Computed values

According to DFT (PBEsol), neutral Zr on the Hf site (Zr_Hf) in cubic ordered Hf0.25Zr0.75C (space group Pm-3m) (32 atoms/cell) has a DOS near E_F (about ±0.4 eV) of 0.154 states/eV per atom.
According to DFT (PBE), trigonal Ba2S6TiV (space group P-3m1) has a DOS near E_F (about ±0.4 eV) of 0.413 states/eV per atom, a spin polarisation of the electronic states near the Fermi level of 22.47 % and a highest spin magnetic moment among all atomic sites of 0.224 μ_B.
According to DFT-LDA, a N-for-O substitution (N_O) in tetragonal O4PY (1 of 24 replaced) (remark: doubtful: it includes the strain energy of another functional's geometry) has a ΔE_sub of 5.15 eV.
At the DFT (PBE) level, the (100) surface of TiMo (space group Cmmm) (6.3 Å film) shows a calculated E_g of 0.00 eV.
According to PBE+rVV10L, a sheet of brucite MgH2O2 (space group P-3m1) (2 layers) has an ionization energy of 4.47 eV.
According to DFT (PBE), neutral interstitial In (In_i) in trigonal As2GaIn2Sb (space group P3m1) (24-atom cell, chemical potentials of the pure elements) (remark: doubtful) has a formation energy E_f of 1.75 eV.
At the HSE06 hybrid DFT level, rhombohedral AlInO6Sc2 (space group R3) shows a calculated E_g of 5.12 eV.
At the DFT (PBEsol) level, the (001) facet of PbCl2-type S2Th (t_film = 12.8 Å) shows a surface energy per unit area of 0.72 J m-2.
According to DFT (PBEsol), the (11-20) facet of hexagonal MoRu (space group P-6m2) (t_film = 9.6 Å) has a ⟨d_NN⟩ of 2.583 angstrom, a z_max − z_min of the slab's atomic positions of 7.958 angstrom and a shortest nearest-neighbor distance of 2.538 angstrom.
At the PBE+D3(BJ) level, a neutral Sb vacancy (V_Sb) (site 2 of 4) in triclinic ordered Sb2S0.5Te2.5 (space group P1) (30-atom cell, chemical potentials of the pure elements) shows a formation energy E_f of 1.62 eV.
At the DFT (PBE) level, the (10-10) facet of rhombohedral MnNb (space group R-3m) (t_film = 3.4 Å) (remark: doubtful) shows a surface energy per unit area of 1.98 J m-2.
According to DFT (PBE), the (0001) surface of Ti3Se4 (space group P63/m) (7.1 Å film) has a surface energy per unit area of 0.73 J m-2.
According to r2SCAN meta-GGA, neutral Nb on the Sn site (Nb_Sn) in cubic Nb3Sn (32-atom supercell, Sn-rich conditions) has a formation energy E_f of 0.67 eV.
According to DFT-LDA, the (010) surface of HfTa3 (space group Cmmm) (7.1 Å film) has a work function φ of 4.78 eV.
According to DFT (PBEsol), tetragonal N5Sc4Y (space group I4/m) has a length of lattice vector a of 7.189 angstrom, a lattice parameter c of 4.566 angstrom, a crystal density of 4.768 g/cm^3, a ⟨d_NN⟩ of 2.210 angstrom and a shortest nearest-neighbor distance of 2.191 angstrom.
According to r2SCAN+rVV10, La5Y3O8H8 (space group P-4m2) (remark: doubtful: it includes the strain energy of another functional's geometry) has a mixing enthalpy with respect to P4/nmm LaOH and P4/nmm YOH of 20.10 meV/atom.